Simulation summary

r2SCAN+rVV10 run on Ba11InSb2As7 (space group Iba2), temperature: 300 finished: four-phonon (4ph) share of scattering among the phonons responsible for heat transport at 300 K from the Peierls–Boltzmann equation in r2SCAN = 23.0 %, cutoff MFP giving half of the total lattice thermal conductivity at 300 K by the BTE with the r2SCAN meta-GGA = 11.8 nm
ensemble Monte Carlo (on r2SCAN's valleys corrected by HSE06) run on Al1 As2 Ga3 Li2 Te4 (space group #8), bands: hse06, direction: fastest, kelvin: 300, field: 100, length: 50 finished: peak drift velocity v_p of electrons = 1.36 10⁷ cm/s, field strength at which the electron drift velocity rises to 90% of its maximum = 13 kV/cm, field strength at which the electron drift velocity v_d peaks = 18 kV/cm, percentage fall in electron velocity from its maximum on doubling the field = 32 %, electron v_d (100 kV/cm) = 0.67 10⁷ cm/s, average carrier energy for electrons under a 100 kV/cm applied field = 0.390 eV
r2SCAN+U run on Cr1 F1 Ga1 O4 V1 (space group #12) finished: bulk elastic modulus = 105 GPa
r2SCAN run on Nb6RhAl (space group Pm-3) finished: enthalpy of formation = -0.29 eV per atom
r2SCAN run on S5 Se1 Zr3 (space group #62) finished: electronic contribution to the dielectric constant from r2SCAN = 8.83
HSE06, on the structure from r2SCAN, of the electrons alone, at long wavelengths run on Li4Ta2O7 (space group P-1) finished: HSE06-calculated refractive-index anisotropy Δn = 0.219, HSE06 refractive index = 1.869
r2SCAN run on Mo1 Ta2 Tc2 (space group #65) finished: phonon-limited resistivity at 300 K along the most conductive direction (r2SCAN) = 4.89 uOhm cm, r2SCAN electrical resistivity anisotropy ratio (max/min) = 1.53, electron-phonon resistivity at 77 K in the Ziman approximation = 0.66 uOhm cm, r2SCAN relative temperature coefficient of the electron-phonon resistivity, d(ln ρ)/dT, at 300 K = 0.378 % per K, r2SCAN Drude scattering time τ at 300 K = 33.6 fs, r2SCAN plasma frequency = 5.11 eV
r2SCAN run on Pd1 Rh2 Si1 (space group #62), (001) slab finished: work function φ = 4.23 eV
Boltzmann equation in PET-MAD, on a structure that the potential relaxed and DFT didn't run on Cu1 O1 Se1 Y1 (space group #129), temperature: 300 finished: MLIP-predicted mean relative line width of the phonon modes at 300 K from the Peierls-Boltzmann equation = 11.43 %
r2SCAN run on AlB2-type YB2 (space group P6/mmm), (11-22) surface finished: γ_surf = 1.99 J m-2
r2SCAN run on MnFeTi2O6 (space group R3), (01-15) surface finished: γ_surf = 1.19 J m-2
G0W0 with spin-orbit coupling run on K2SnSi3O9·H2O (space group P212121) finished: calculated VBM–CBM gap = 7.61 eV
r2SCAN+U run on Hf1 La2 Ni1 O6 (space group #14) finished: enthalpy of formation = -3.35 eV per atom
PBEsol run on N5 Sc4 Ti1 (space group #87) finished: enthalpy of formation = -2.05 eV per atom
r2SCAN+rVV10 run on Cs2 Pd1 Sn2 Te9 Tl2 (space group #127) finished: total magnetic moment per atom = 0.00 μB/atom
r2SCAN+rVV10 run on GaSn2Br5 (space group I4/mcm), (213) surface finished: γ_surf = 0.23 J m-2